When the (100) Nb2WMo6 surface (space group C2/m) (18.2 Å thick) is calculated with HSEsol, the electronic density of states near the Fermi level (within about 0.2 eV) is 0.543 states/eV per atom.